Computed values

With HSE, we obtain for m-ZrO2 (011) twin boundary (remark: not checked against measurements; the cut leaves faces that lie above the crystal's plain ones; may depend on the cell's size) a work of separation of 2.64 J/m².
Calculations on the Σ57 (558)[1-10] symmetric tilt grain boundary in bcc Ta with RPBE (remark: not checked against measurements; may depend on the cell's size) yield a work of separation of 4.16 J/m².
Calculations on the Σ25[11-2](534) STGB in BCC Nb with GGA-PBEsol (remark: not checked against measurements; may depend on the cell's size) yield a work of separation of 4.18 J/m².
With r²SCAN, we obtain for the Σ11 (332)[1-10] symmetric tilt grain boundary in CsCl-type RuAl (remark: not checked against measurements) a work of separation of 4.39 J/m².
Calculations on the Σ25 (430)[001] symmetric tilt grain boundary in CsCl-type NiAl with GGA-PBEsol (remark: not checked against measurements; may depend on the cell's size) yield a work of separation of 3.09 J/m².
With RPBE, we obtain for the (011) twin interface in NiSi (MnP type) (remark: not checked against measurements) a work of separation of 2.52 J/m².
Calculations on the (10-12)[1-210] symmetric tilt grain boundary in hcp Ru with RPBE (remark: not checked against measurements) yield a work of separation of 4.80 J/m².
Calculations on the Σ7 (321)[-111] symmetric tilt grain boundary in rock-salt TaC with GGA-PBEsol (remark: not checked against measurements) yield a work of separation of 4.18 J/m².